First-principles data

Crystal & Symmetry & Theory & Remark & Formation energy [eV/atom] & experiment \\
\hline
Co$_{2}$CuAl$_{3}$ & C2/m, No. 12 & r²SCAN & doubtful & -0.44 & - \\
Nb$_{3}$Al$_{2}$ & P4/mbm, No. 127 & r²SCAN & - & -0.34 & - \\
Pb$_{2}$Sn$_{2}$S$_{3}$Te & Pmmm, No. 47 & r2SCAN+rVV10 & - & -0.51 & - \\
SrO$_{2}$ & P4$_{2}$/mnm, No. 136 & BEEF-vdW & - & -1.94 & SrO2 (I4/mmm): formation enthalpy = -633.4 kJ/mol, or -2.188 eV/atom (298 K) \\